Calculated properties

## GaFe6Ta (space group P4/mmm, #123), uniaxial [001] strain of -1.5%
DFT-PBEsol results
strain averaged over the two transverse directions: 0.595 %

## Cu5NiIr (space group Cm, #8)
PET-OMat-S (machine-learned potential) results
remark: without LO-TO splitting
highest Γ-point phonon frequency: 248 1/cm

## NbCo4Mo (space group C2/m)
DFT (r2SCAN) results
net magnetic moment μ: 0.9 Bohr magnetons per atom

## In3CoSc3Ge2 (space group P-62m, #189)
hybrid DFT (HSE06) results
density of states within about 0.2 eV of the Fermi energy: 0.255 states/eV per atom